Calculated properties

crystal & space group & case & functional & remark & result \\
\hline
the reaction CH2OH* → CH2* + OH* on Ni-terminated δ-Ni2Si(100) (axes b < a < c) & - & - & harmonic transition-state theory on RPBE//rev-vdW-DF2 & - & log10 of the forward rate coefficient in s⁻¹ at 200 °C 7.8; log10 of the forward rate coefficient in s⁻¹ at 300 °C 8.8; log10 of the forward rate coefficient in s⁻¹ at 400 °C 9.5; log10 of the site-normalized backward rate constant in s⁻¹ at unit coverages, 300 °C 2.3 \\
dissociation of Ti(cyclo[CCHCHCHCHCH])(C6H6)* into Ti(C6H6)* and cyclo[CCHCHCHCHCH]* on N/Ti-terminated TiN(100) & - & - & RPBE//rev-vdW-DF2 & - & Ea from the adsorbed reactant 0.74 eV \\
ZnTe & F-43m, #216 & Sc_Zn at the (111) intrinsic stacking fault, net charge +1 e & DFT-r2SCAN & - & scandium Bader net charge at the nearest site to the fault plane 1.68 e; d_min(Sc–X) at the site nearest the fault plane, X = any neighboring atom 2.786 Å; Bader charge of Sc far from the fault 1.68 e; shortest interatomic distance to Sc at a site far from the fault 2.783 Å \\
bare Si0.5Ge0.5(100), with buckled dimers (p(2×2)) versus amorphous SiO2 with 4.1 OH per nm² & - & initial uptake of PCl3 with no inhibitor, precursor gas at 10 Pa & transition-state theory on r2SCAN+rVV10 (no better than guessing on published processes) & this method missed its lab check on sticking probabilities; first steps on ideal surfaces, not a film's selectivity; one patch of a glass that a learned potential made; the slab has a lower form; this approach missed its lab check on selectivity; uptake on bare SiGe may be too high & log10 of the uptake rate on bare SiGe over that on SiO2 (400 °C) 10.3; log10 of the uptake rate on bare SiGe over that on SiO2 (500 °C) 9.4; log10 of the uptake rate on bare SiGe over that on SiO2 (600 °C) 8.1 \\
InGaZnO4 & P2/m, #10 & zinc–vacancy complex (Zn_{Ga}–V_{O}), ordered cation sublattice, most stable configuration taken separately for each charge state & DFT-r2SCAN & one charge would lose its carrier to a band; not checked against measurements & trap level Et − Ev (+/-) 1.97 eV; pressure coefficient of ε(+1/-1) − EV -28 meV/GPa; shift per unit pressure of the (+1/-1) trap depth measured from the conduction band edge, EC − ET 48 meV/GPa \\
polar orthorhombic HfO2 (space group Pca2_1) with 12.5% of the cations replaced by In and 12.5% by Nb & - & zero stress, one Hf24In4Nb4O64 special quasirandom structure (SQS) & r2SCAN+rVV10 & - & Bader charge of In (average) 2.03 e; Bader charge of Hf (average) 2.73 e; Bader charge of Nb (average) 2.88 e; Bader charge of O (average) -1.33 e \\
amorphous Ta2O5 with 4.7 OH per nm² & - & tetrakis(dimethylamido)hafnium adsorbed on a full inhibitor layer of trimethoxy(propyl)silane (bound by Si(nPr)(OMe)3 + H* → SiC5H13O2* + CH4O; 1.6 per nm²), 1.27 nm² cell & HSE06-D3(BJ)//r2SCAN+rVV10 & not checked against measurements; one patch of a glass that a learned potential made; the slab has a lower form & adsorption energy for molecular (undissociated) adsorption, negative if favorable -0.99 eV \\
wurtzite GaN & - & rhodium replacing gallium (Rh_{Ga}) & DFT-r2SCAN & the spin is unsure & number of unpaired electrons in the +2 charge state 0.0; number of unpaired electrons in the +1 charge state 1; number of unpaired electrons in the 0 charge state 2; number of unpaired electrons in the -1 charge state 3; local magnetic moment on the Rh atom in charge state +1, within its PAW sphere 0.58 Bohr magnetons; local magnetic moment on the Rh atom in charge state 0, within its PAW sphere 1.26 Bohr magnetons \\
the reaction AlH(CH3)2* + CuCl* → AlH(CH3)2Cl* + Cu* on Al-terminated θ-CuAl2(001) & - & - & harmonic transition-state theory on rev-vdW-DF2 & this method missed its lab check on barriers; no saddle, as the path falls straight to the products & log10 of the site-normalized forward rate constant in s⁻¹ at unit coverages, 200 °C 8.2; log10 of the site-normalized forward rate constant in s⁻¹ at unit coverages, 300 °C 8.8; log10 of the site-normalized forward rate constant in s⁻¹ at unit coverages, 400 °C 9.2 \\
diamond cubic Si & - & tellurium–fluorine complex (Te_{Si}–F_{i}), lowest-energy configuration for each charge state & DFT-r2SCAN & unreliable, as a carrier is only weakly bound & slope of the defect formation energy versus biaxial strain in the (001) plane (tensile positive) for charge state 0 -156 meV/%; strain derivative of the defect formation energy for uniaxial stress along [110] (tensile strain positive), charge state 0, minimum over defect orientations -86 meV/%; strain sensitivity of the defect formation energy under [110] uniaxial tensile stress, signed maximum over orientations (q = 0) -60 meV/% \\
monoclinic HfO2 & P21/c & Os on Hf's site, net spin 2 μB at charge +2 and 3 μB at charge +1 & DFT-HSE06 & a lower electronic state was found; the carrier changes its orbital on the way; the host also self-traps holes; from an extrapolated curve; such barriers missed their lab check, and real ones can be far lower & ΔEb for hole capture, q = +1 (classical, from potential energy curves along the configuration coordinate) 0.00 eV \\
(101) surface of α-cristobalite SiO2 at a coverage of 4.9 NH2 nm⁻² & - & reaction N-H* + SiMe3(NMe2) → N-SiMe3* + HNMe2 (SiMe3(NMe2) = (dimethylamino)trimethylsilane), cell footprint 1.63 nm², gas pressure set to 10 Pa & transition-state theory on HSE06-D3(BJ)//r2SCAN+rVV10 & not checked against measurements; the slab has a lower form; the surface is metastable, as it has a lower form & EA (Arrhenius) for volatile product desorption at 250 °C 0.31 eV; decadic logarithm of the rate constant for release of the gaseous product from the surface in s⁻¹ at 250 °C 13.0 \\
isolated neutral Nb–Ru atom pair & - & energies in the center-of-mass system, classical scattering by the repulsive branch of the lowest state identified & scalar-relativistic ωB97M-V & not checked against measurements & diffusion cross section at 100 eV 4.34 Å²; diffusion cross section at 300 eV 2.96 Å²; diffusion cross section at 1000 eV 1.75 Å²; diffusion cross section at 3000 eV 0.929 Å² \\
dissociative (e,2e) reaction of gas-phase BCl2(OSiH3) leading to neutral BCl2 and structurally rearranged SiH3O⁺ & - & - & B2GP-PLYP-D3(BJ)//ωB97X-D3(BJ) & not checked against measurements & thermodynamic threshold (T = 0 K) 12.53 eV \\
Al3Sc & Pm-3m, #221 & freestanding 1.89 nm (111) film, 8-atomic-layer slab, ordered O adsorption on the top side at 3.5 × 10¹⁴ atoms/cm², conduction along [10-1] at 300 K, site-projected within atomic spheres & DFT-r2SCAN & - & fraction of the ballistic conductance carried by layer 6 from the top (Al/Sc) 11.0 %; fraction of the ballistic conductance carried by layer 7 from the top (Al/Sc) 14.7 %; fraction of the ballistic conductance carried by layer 8 from the top (Al/Sc) 16.1 % \\
H-precovered AlN(0001), reaction site excepted & - & reaction H2(g) + C2H5* → H* + C2H6(g) (exchange with a surface group; the molecule's H atom bonds to the surface group's C atom, and the rest of the molecule stays on the surface) at a surface Al atom, H on 3 of every 4 surface atoms, including a neighbouring Al, 1.00 nm² slab cell & r2SCAN+rVV10 & not checked against measurements & binding energy before reaction (negative if bound) -0.39 eV; reaction energy ΔE, separated reactants → separated products 0.15 eV; energy change from separated reactants to products still adsorbed on the surface -0.17 eV; product desorption energy 0.32 eV \\
reaction IrOCl3(g) + e⁻ → IrCl3⁻(g) + O(g) & - & - & r2SCAN-D4//ωB97X-D3(BJ) & not checked against measurements; a ground state's spin is unsure & thermodynamic threshold (T = 0 K) 1.07 eV \\
wurtzite Al0.83Sc0.17N with Y on 8.33% of the cation sites & - & stress-free, one quasi-random Al36Sc8Y4N48 cell & DFT-r2SCAN & - & static dielectric constant perpendicular to c at fixed strain 9.31; static dielectric tensor component ε33 at fixed strain 12.17 \\
gas-phase reaction AsH2Cl → AsH + HCl & - & - & r2SCAN-D4//PBE0-D3(BJ) & not checked against measurements & reaction enthalpy at 298 K 169.0 kJ mol⁻¹ \\
vacant Si site near the SiO2/Si(001) interface (structural model 3) & - & 3.3 Å into Si from interface 2, 4-fold Si-coordinated site & HISS & one site in one model; shallow levels aren't counted; the defect moves or rebonds away from this site; a nearby site is lower; a lower state of another sort isn't counted & stable charge state at the Si VBM 1 e; equilibrium defect charge for the Fermi level at EC of Si -2 e \\
gaseous Ir(iPr-amd)(cod) & - & cod: 1,5-cyclooctadiene, iPr-amd: N,N'-diisopropylacetamidinato & PBE0-D3(BJ) & - & Ir-L bond length (L bound through N) 2.084 Å; shortest Ir-C distance, centre to ligand 2.088 Å; longest Ir–C coordination distance at the Ir center 2.116 Å; IAO partial charge of the central Ir atom 0.66 e; atoms-in-molecules (AIM) charge of the central Ir atom 0.70 e \\
ZnO & P63mc, #186 & N solute atom at an O lattice site near the I2 SF on (0001), net charge -1 e & PBEsol on r2SCAN geometries & not checked against measurements & dopant segregation energy at the site closest to the fault plane, taken from the side of the polar fault with the lower dopant energy, negative values meaning segregation is favored 0.050 eV; dopant segregation energy at the most favorable site near the fault, taken from the side of the polar fault with the lower dopant energy, negative values meaning segregation is favored -0.005 eV \\
α-Al2O3(0001), hydroxylated, 15.3 bridging OH groups/nm² & - & reaction (O)2AlEt* + H2O → (O)2Al(OH)* + C2H6 (co-reactant's ligand exchange; following O-H* + AlEt3 → O-AlEt2* + C2H6 and then O-H* + O-AlEt2* → (O)2AlEt* + C2H6; the grafted Al is bonded to one Al, two O and one OH of the surface), 1.37 nm² slab cell & r2SCAN+rVV10 & not checked against measurements & binding energy before reaction (negative if bound) -0.69 eV; reaction energy ΔE, separated reactants → separated products -1.03 eV; reaction energy at the most stable site found, from separated reactants to separated products -1.48 eV; energy change from separated reactants to products still adsorbed on the surface -1.32 eV; product desorption energy 0.28 eV \\
a-SiCN:H with 39 at.% H (modeled as Si36N22C28H54) & - & reaction Si-H + H2O → Si-OH + H2 of one molecule with one Si-H bond, for cleavage of one typical Si–H bond of length 1.49 Å, Si center bound to 1 H, 1 N and 2 C, departing H bound to 1 Si & rev-vdW-DF2 on r2SCAN+rVV10 geometries & not checked against measurements; the glass is a bond-switching model & energy of the pre-reaction complex relative to the gas-phase molecule and the bare glass -0.59 eV \\
O(2×1)/Mo(110) with threefold-hollow adsorption at θ_O = 0.5 & - & B atom (in BCl2; bonded to 2 Cl, and to O of the surface) of reacted BCl3 (split into BCl2 (on Mo and O) and Cl (on Mo)), adsorption density 0.89 nm⁻² & r2SCAN on r2SCAN+rVV10 geometries & other products may be lower & ground-state QTAIM charge of B 2.17 e; Q_Bader of B (final state, incl. core-hole charge) 1.04 e; number of electrons gained by the adsorbate on core-hole formation from Bader analysis, which overestimates the charge transfer 1.15 \\
H2O2 adsorbed on Rh(111) & - & - & rev-vdW-DF2 & some starts fell apart, so it may be short-lived & minimum adsorbate–surface O–Rh distance 2.20 Å; maximum O-H bond length within the adsorbate 1.00 Å; O–O bond distance in the adsorbate 1.49 Å \\
amorphous oxide with a metal composition of In:Ga:Zn = 1:3:2 & - & O atom (bonded to 2 In and 1 Ga; 2.79 Å from the defect) at an O vacancy holding two H (charge +2; as one H on metal and a hydroxyl; the missing O was bonded to 1 In, 1 Ga and 2 Zn; nearest metals Ga at 1.7 Å, Zn at 2.1 Å, Zn at 2.3 Å, In at 2.8 Å and Ga at 3.5 Å) & LAK on r2SCAN geometries & such values missed their lab check; a learned potential made the glass & ¹⁷O QCC (C_Q) 4.91 MHz \\
gas-phase dissociative electron attachment e⁻ + ZnMe(NiPr2) → ZnMe⁻ + NiPr2 & - & - & ωB97M-V//ωB97X-D3(BJ) & not checked against measurements & thermodynamic threshold (T = 0 K) 2.30 eV \\
amorphous oxide with a metal composition of In:Ga:Zn = 1:2:1 & - & O atom (bonded to 1 In and 2 Ga; 3.32 Å from the defect) at an O vacancy (charge 0; the missing O was bonded to 3 In and 1 Ga; nearest metals In at 1.3 Å, Ga at 2.0 Å, In at 2.4 Å, In at 2.5 Å and Zn at 3.1 Å) & HSE06 on r2SCAN geometries & such values missed their lab check; a learned potential made the glass & ¹⁷O QCC (C_Q) 5.82 MHz \\
an O vacancy holding one H in amorphous In-Zn oxide (In:Zn = 1:3) & - & charge +1, with H bonded to In at 1.81 Å, In at 2.09 Å, and 2.38 Å from the nearest O & DFT-r2SCAN & a learned potential made the glass; this method's wavenumbers just missed their lab check & highest H vibrational frequency in the harmonic approximation 1473 cm⁻¹; Bader charge of the hydrogen atom -0.40 e \\
dissociation of I from adsorbed SiI3OC(CH3)(CHC(CH3)(O)), leaving SiI2OC(CH3)(CHC(CH3)(O))* with I* also adsorbed, on the Si-terminated (111) facet of CoSi2 & - & - & harmonic transition-state theory on r2SCAN+rVV10//rev-vdW-DF2 & the same calculation in rev-vdW-DF2 missed its lab check on barriers; a lower, chelated state may have been missed & log10 of the forward rate coefficient in s⁻¹ at 200 °C 8.8; log10 of the forward rate coefficient in s⁻¹ at 300 °C 9.6; log10 of the forward rate coefficient in s⁻¹ at 400 °C 10.1 \\
slab model of the tetragonal Hf0.5Zr0.5O2 (112) surface (P42/nmc, free-standing, 8 cation layers) & - & indices defined for lattice constants 3.6, 3.6, 5.2 Å, hafnium and zirconium occupying alternate planes, double-sided adsorption with 3 HCl per side in a 37 Å² cell & LDA on r2SCAN+rVV10 geometries & not checked against measurements & E(parent bulk) − E(monoclinic P21/c bulk) 84.7 meV per cation \\